First-principles data

AlN (0001) face with adsorbed fluorine (F/top-layer Al atomic ratio = 0.75), surface Al atom (bonded to 3 N, and to P of the adsorbate; 1.7 Å below the adsorbate-free surface's top heavy atom) beside intact adsorbed PH3, coverage 1.00 per nm² / r2SCAN ΔSCF on r2SCAN+rVV10 geometries (remark: its lab check passed, but had no case like this; the slab has an unscreened polarization field; the slab's own field lowers the top's lines by roughly 0.55 eV against the substrate's; its calibration, in a metal, may not carry over; a bond of the surface opens) / Al 2p3/2 binding energy (referenced to the vacuum level of the adsorbate-free surface, calibrated to one measured line): 80.05 eV
clean α-Al2O3(1-102) surface, surface Al atom (bonded to 5 O, and to S of the adsorbate; level with the adsorbate-free surface's top heavy atom) beside reacted EtSH (split into C2H5S (on Al) and H (on O)), coverage 0.82 per nm² / HSE06 ΔSCF on r2SCAN+rVV10 geometries (remark: its lab check passed, but had no case like this; its calibration, in a metal, may not carry over; other products may be lower) / Al 2p3/2 binding energy (referenced to the vacuum level of the adsorbate-free surface, calibrated to one measured line): 78.83 eV